Im-3m Ta(110) on I23 Bi12SiO20(110), fit 2 by r2SCAN+rVV10 with HSE06 band edges (remark: this method failed a lab check: a barrier's change between two metals on one substrate) → φ_Bn 1.67 eV, φ_Bp 1.70 eV